DFT results

1. C20H44Li2N4(100) surface (space group No. 2), terminated by H (out of 3 H), with 2 H (out of 3 H) and CH beneath, from the bulk band edges: r²SCAN+rVV10 CBM depth below vacuum 0.17 eV
2. BiSbTe3(10-2) surface (space group No. 11), Te-terminated, with BiTe, Sb and Te beneath, from the bulk band edges: HSE06 hybrid DFT CBM depth below vacuum 4.49 eV
3. Ba2Zn2O2TeSe(10-10) surface (space group No. 156), terminated by half a layer of Zn2O2, with BaSe beneath, from the bulk band edges: r2SCAN meta-GGA CBM depth below vacuum 2.73 eV
4. SnRuTe(10-1) surface (space group No. 14), Sn-terminated, with Te beneath, from the bulk band edges: r2SCAN meta-GGA CBM depth below vacuum 4.39 eV
5. luzonite-type In0.75Ga0.25As(210) surface (space group No. 215), As-terminated, with 2 In beneath, from the bulk band edges: r²SCAN+rVV10 CBM depth below vacuum 4.57 eV
6. Ca3Ni2O7(110) surface (space group No. 36), terminated by O (out of CaO), with Ca (out of CaO) and O beneath, from the bulk band edges: HSE06 hybrid DFT CBM depth below vacuum 5.95 eV
7. Cu2AlBS4 (space group I-4), (110) surface, ending in S over CuAl, from the bulk band edges: HSE06 hybrid DFT CBM depth below vacuum 3.25 eV
8. ordered Sr0.75Ca0.25O(010) surface (space group No. 65), SrCaO2-terminated, with Sr2O2 beneath, from the bulk band edges: r2SCAN meta-GGA CBM depth below vacuum 0.46 eV
9. Tm2MgSe4(110) surface (space group No. 227), terminated by half a layer of Tm, with Se beneath, from the bulk band edges: HSE06 hybrid DFT (remark: 4f levels left out) CBM depth below vacuum 3.94 eV
10. Cs2CrO4 (space group Pnma), (100) surface, ending in Cs over 2 O, O, Cr and O, from the bulk band edges: r2SCAN meta-GGA CBM depth below vacuum 2.72 eV
11. SnSi2O6(100) surface (space group No. 15), terminated by 2 O, with Si beneath, from the bulk band edges: HSE06 hybrid DFT CBM depth below vacuum 4.38 eV
12. ZnSiAsP(001) surface (space group No. 9), terminated by half a layer of AsP, with ZnSi beneath, from the bulk band edges: r2SCAN meta-GGA CBM depth below vacuum 4.20 eV
13. BaAu2SnS4(010) surface (space group No. 20), Ba-terminated, with 2 S beneath, from the bulk band edges: HSE06 hybrid DFT CBM depth below vacuum 2.06 eV
14. CuInGeSe4 (space group I-4), (001) surface, ending in half a plane of Ge over 2 Se, from the bulk band edges: r²SCAN+rVV10 CBM depth below vacuum 4.37 eV
15. Sr2IrO5(100) surface (space group No. 62), terminated by half a layer of O, with Sr, O and SrIrO2 beneath, from the bulk band edges: HSE06 hybrid DFT CBM depth below vacuum 3.80 eV
16. MgCuAs(100) surface (space group No. 129), MgCuAs-terminated, with MgCuAs beneath, from the bulk band edges: HSE06 hybrid DFT CBM depth below vacuum 3.97 eV
17. half-Heusler YPdBi (space group F-43m), (100) surface, ending in Pd over YBi, from the bulk band edges: HSE06 hybrid DFT CBM depth below vacuum 3.30 eV
18. Hg2CdS3(33-1) surface (space group No. 9), Hg2CdS3-terminated, with Hg2CdS3 beneath, from the bulk band edges: HSE06 hybrid DFT CBM depth below vacuum 5.35 eV
19. HgP2(110) surface (space group No. 33), Hg-terminated, with HgP2 beneath, from the bulk band edges: HSE06 hybrid DFT CBM depth below vacuum 3.25 eV
20. VRhAs(001) surface (space group No. 62), V-terminated, with As beneath, from the bulk band edges: r2SCAN meta-GGA CBM depth below vacuum 3.98 eV
21. SnSO4 (tin(II) sulfate) (space group No. 62), (001)-oriented surface, terminated by 2 O, with Sn and S beneath, from the bulk band edges: r²SCAN+rVV10 CBM depth below vacuum 2.56 eV
22. AsS2 (space group P21), (21-2) surface, ending in 2 S over half a plane of As4S6, S, AsS (out of AsS2) and AsS, from the bulk band edges: HSE06 hybrid DFT CBM depth below vacuum 4.02 eV
23. Sr2GaSbO6 (space group Fm-3m), (111) surface, ending in half a plane of Ga over SrO3, from the bulk band edges: r2SCAN meta-GGA CBM depth below vacuum 3.11 eV
24. Ag2MgSnS4(112) surface (space group No. 82), terminated by half a layer of S, with Ag2MgSn beneath, from the bulk band edges: HSE06 hybrid DFT CBM depth below vacuum 5.67 eV
25. KTe3O6F(01-12) surface (space group No. 148), Te-terminated, with O beneath, from the bulk band edges: r2SCAN meta-GGA CBM depth below vacuum 3.01 eV
26. Rb2PbCr2O8(11-20) surface (space group No. 166), terminated by 2 O, with Rb2PbCr2O4 beneath, from the bulk band edges: r2SCAN meta-GGA CBM depth below vacuum 4.42 eV
27. ordered CuIn0.5Al0.5Se0.5S1.5(10-1) surface (space group No. 1), S-terminated, with Al beneath, from the bulk band edges: HSE06 hybrid DFT CBM depth below vacuum 4.40 eV
28. Na6MnTe4(10-10) surface (space group No. 186), Na-terminated, with 2 Na beneath, from the bulk band edges: HSE06 hybrid DFT CBM depth below vacuum 1.52 eV
29. MnSc2TeO8(021) surface (space group No. 65), terminated by half a layer of O, with half a layer of TeO2, half a layer of O and Sc beneath, from the bulk band edges: r²SCAN+U CBM depth below vacuum 5.75 eV
30. olivine-type CaYGaO4(301) surface, O-terminated, with O and Ga beneath, from the bulk band edges: r2SCAN meta-GGA CBM depth below vacuum 2.34 eV
31. ordered Ga0.2Al0.8P(010) surface (space group No. 44), AlP-terminated, with AlP and GaP beneath, from the bulk band edges: HSE06 hybrid DFT CBM depth below vacuum 3.84 eV
32. Sr3Te2S(10-11) surface (space group No. 164), terminated by half a layer of Sr, with Te, Sr and S beneath, from the bulk band edges: r²SCAN+rVV10 CBM depth below vacuum 2.19 eV